Simulation summary

Q: What does r2SCAN give for a dilute Li impurity in ScTiN₂ in R3̄m?
A: The heat of solution of Li is -1.21 eV, the heat of solution of Li at saturation is 0.26 eV and the change of volume by one atom of Li is -3.3 Å³.

Task: estimate the r2SCAN result for a dilute Li impurity in FeCo₃B₄ in Pm.
Answer: heat of solution of Li -0.31 eV, heat of solution of Li at saturation 0.17 eV and change of volume by one atom of Li -0.8 Å³

Task: estimate the r2SCAN result for a dilute Li solute in MnP-type PdSi in Pnma.
Answer: heat of solution of Li -0.71 eV, heat of solution of Li at saturation 0.05 eV, change of volume by one atom of Li -1.8 Å³ and binding energy of Li with a vacancy -0.36 eV

Q: What does r2SCAN give for a dilute Li solute in Ti9C2N4 in P-3c1?
A: The heat of solution of Li is 1.80 eV, the heat of solution of Li at saturation is 1.80 eV and the change of volume by one atom of Li is -1.1 Å³.